Computed values

amorphous In-Ga-Zn-O (In:Ga:Zn = 3:1:1), Ga atom (with a share of the trapped electrons; neighbours O at 1.86, 1.90 and 1.92 Å; nearest metal In at 2.66 Å; 1.82 Å from the defect) at an O vacancy (charge 0; the missing O was bonded to 2 In and 1 Ga; nearest metals In at 1.4 Å, Ga at 1.8 Å, In at 2.9 Å, In at 3.3 Å and Zn at 3.5 Å) by HSE06 ΔSCF on r2SCAN geometries (remark: not checked against measurements; a learned potential made the glass; includes a lasting rearrangement of the glass) -> core-electron binding energy shift ΔCEBE of Ga 2p from the Ga mean in the defect-free film 0.03 eV
GaN with Si<sub>3</sub>N<sub>4</sub> films on its polar faces, Ga atom (bonded to 4 N at 1.91 to 1.99 Å; 1.9 Å from the defect's centre; 1.3 Å into the GaN from the interface at the N face (000-1) of GaN) at an N dangling bond (backed by three Ga) (charge 0; spin moment 1 μB; 1.0 Å into the GaN from the interface at the N face (000-1) of GaN) in a stack by HSE06 ΔSCF (remark: atoms' shifts narrowly missed their lab check; one small model of the interface; the mean of any spin-split line) -> E<sub>B</sub>(Ga 2p, with defect) − E<sub>B</sub>(Ga 2p, same atom without defect) -0.10 eV